ErRuO4 (space group P21/c) was studied in HSE06 hybrid DFT (remark: 4f levels left out), where its calculated min. direct gap equals 1.89 eV.

In2AlAsP2 (space group P2) was studied in r2SCAN+rVV10, where its calculated min. direct gap equals 0.72 eV.

SiB2CS2 (space group P3m1) was studied in HSE06 hybrid DFT, where its calculated min. direct gap equals 3.92 eV.

Within HSE06+D3, AlTiSe3 (space group P21/m) is found to have a calculated min. direct gap of 0.88 eV and a calculated density of 4.73 g/cm3.

Within r2SCAN+rVV10, SnSe3 (space group C2/m) is found to have a calculated min. direct gap of 1.22 eV.

Li4HgS3 (space group Amm2) was studied in HSEsol, where its calculated min. direct gap equals 3.70 eV, its calculated density equals 3.70 g/cm3 and its decomposition energy ΔE_d (compound minus competing phases) equals 27 meV/atom.

Within HSE06 hybrid DFT, Rb2TiIr3O12 (space group R-3m) is found to have a calculated min. direct gap of 0.64 eV.

Mn3PdF8 (space group R-3) was studied in HSE06 hybrid DFT, where its calculated min. direct gap equals 2.91 eV and its calculated density equals 4.78 g/cm3.

BaFe2TiO6 (space group R3m) was studied in r2SCAN+U, where its calculated min. direct gap equals 0.95 eV.

Within HSE06 hybrid DFT, Be4Mo2CN4 (space group R3m) is found to have a calculated min. direct gap of 1.75 eV.

Rb13Fe17O32 (space group C2) was studied in r2SCAN+U, where its calculated min. direct gap equals 1.68 eV.

Within HSE06 hybrid DFT, Ag2ZnSiO4 (space group Pc) is found to have a calculated min. direct gap of 2.34 eV.